## AlN:Pb (P63mc, [Pb] = 1.3×10²¹ cm⁻³, 2.78% of Al sites), periodic dopants in charge state q = 0, undoped lattice parameters from r2SCAN, w/o SOC
TASK on r²SCAN geometries results
remark: not checked against measurements
mean energy of the majority-spin Pb p level in the conduction band (above the valence band edge): 6.23 eV
bottom of the majority-spin Pb p level in the conduction band (above the valence band edge): 6.03 eV
top of the majority-spin Pb p level in the conduction band (above the valence band edge): 6.42 eV
filling of the majority-spin Pb p level in the conduction band: 0.0 %
share on Pb of the majority-spin Pb p level in the conduction band: 35 %